Computed values

We ran DFT-PBEsol on rhombohedral Hg₄SrAs₂ in R3̄m and found that its mean atomic volume is 24.4 Å3/atom.
We ran DFT (LDA) on rhombohedral Mo₃Se₄ in R3̄m (remark: not the ground state; doubtful: a missing or small moment may come from starting with too little spin, or none) and found that its magnetic moment per atom is 0.00 Bohr magnetons per atom.
When Ca4MgCdP2As2 in Cm is calculated with DFT-HSE06, the cell length a is 16.04 Å, the b is 4.232 Å, the c lattice constant is 7.285 Å, the D_calc is 3.418 g/cm³, the nearest-neighbor distance averaged over all atoms is 2.727 Å and the cell angle beta (conventional cell) is 90.22 °.
When trigonal ordered Mg₀.₂₅Cd₀.₂₅Zn₀.₅Te in P3m1 is calculated with DFT-r2SCAN, the mean atomic volume is 31.5 Å3/atom.
We ran DFT-PBEsol on orthorhombic TiTaCo in Fmmm ((010)-plane biaxial strain: +4.5%, cell clamped out of plane) and found that its mean density of states in a window of roughly ±0.2 eV centred on E_F is 1.278 states/eV per atom, its E_strained − E_unstrained is 71.67 meV atom⁻¹ and its avg. in-plane stress (+ = tension) is 16.04 GPa.
We ran CHGNet 0.3.0 (machine-learned potential) on trigonal LiSmPd₂P₂ in P3̄m1 (+2.4% strain applied along the [11̄00] axis) and found that its E_strained − E_unstrained is 1.809 meV atom⁻¹ and its axial stress under uniaxial loading (tensile positive) is 1.461 GPa.
We ran PBEsol+DMFT on Mn3Ni7 in C2/m (remark: not the ground state) and found that its largest paramagnetic-state d-shell local moment at long times is 3.503 Bohr magnetons and its highest instantaneous on-site magnetic moment of the d electrons is 3.670 Bohr magnetons.
We ran LAK on orthorhombic ordered Zr₀.₅Ti₂.₅GaO in Amm2 and found that its mean density of states in a window of roughly ±0.2 eV centred on E_F is 0.589 states/eV per atom.
We ran DFT-PBEsol on Hf8Ru3Pt in P4/mmm and found that its c33 is 214.3 GPa, its c44 is 80.95 GPa, its ν (Hill average) is 0.302, its longitudinal wave velocity of the polycrystalline aggregate is 4.224 km s⁻¹, its isotropic aggregate V_S is 2.251 km s⁻¹ and its Debye temperature from elastic wave velocities is 284.7 K.
We ran DFT-r2SCAN on orthorhombic MnAuNiAl in Pmmm (remark: not the ground state; doubtful: it relaxed to a cell whose proportions differ from the given one's by over 8%) and found that its M_orb for the most magnetic atomic species is 0.006 Bohr magnetons, its ν (Hill average) is 0.355, its longitudinal wave velocity of the polycrystalline aggregate is 4.526 km s⁻¹, its isotropic aggregate V_S is 2.145 km s⁻¹ and its Debye temperature from elastic wave velocities is 297.3 K.
We ran MACE-MPA-0 (machine-learned potential) on cubic Al₃S₄ in Fd3̄m and found that its lowest optical-branch frequency at the BZ center (negative for an imaginary mode) is 133.0 cm-1.
We ran DFT-PBEsol on hexagonal SrAg₃Al₂ in P6/mmm (+3% [0001] uniaxial strain, lateral dimensions fixed) and found that its mean density of states in a window of roughly ±0.2 eV centred on E_F is 0.461 states/eV per atom and its axial stress under uniaxial loading (tensile positive) is 3.906 GPa.
We ran DFT-HSE06 on orthorhombic HfMn₂Ga₄ in Immm (remark: doubtful) and found that its mean atomic volume is 16.8 Å3/atom.
We ran vdW-DF on rhombohedral ordered Cs₀.₅K₀.₅O₄Br₀.₅Cl₀.₅ in R3m and found that its calculated energy gap is 2.62 eV.
When rhombohedral ZnS₂C₂Se₆F₆ in R3̄ is calculated with r2SCAN+D3(BJ), the mean atomic volume is 19.6 Å3/atom.
We ran optB88-vdW on tetragonal SrAg₄Ge₃ in P4/mmm (at the lattice parameters of SrZn₄Ge₃) and found that its mean density of states in a window of roughly ±0.2 eV centred on E_F is 0.366 states/eV per atom.
When orthorhombic V₄CdO₁₀ in Amm2 (+0.75% strain applied along the [001] axis) is calculated with DFT-PBEsol, the magnetic moment per atom is 0.13 Bohr magnetons per atom.
When rhombohedral Y₂ScNi₉ in R3̄m is calculated with DFT-r2SCAN, the mean density of states in a window of roughly ±0.4 eV centred on E_F is 0.812 states/eV per atom, the spin polarization near the Fermi level is -31.73 % and the maximum atom-resolved spin moment is 0.371 Bohr magnetons.
When FeIr4Mg3 in P4/mmm is calculated with DFT-HSE06, the magnetic moment per atom is 0.52 Bohr magnetons per atom.
When tetragonal Cu₅WSi₄ in P4/mmm is calculated with HSE12s, the calculated energy gap is 0.00 eV.
We ran M08-HX on cubic Sn₃PbTe₄ in Pm3̄m (under 1.5 GPa) and found that its calculated minimum vertical band gap is 2.603 eV.
When cubic ErAuCu₄ in F4̄3m is calculated with DFT-r2SCAN, the mean atomic volume is 14.6 Å3/atom.
When BaZrPbO5 in C2/c is calculated with DFT-HSE06, the calculated minimum vertical band gap is 2.669 eV and the median optical transition energy is 8.602 eV.
When Hg4PbTe5 in R-3m is calculated with r2SCAN+SOC (remark: doubtful), the mean density of states in a window of roughly ±0.2 eV centred on E_F is 0.430 states/eV per atom.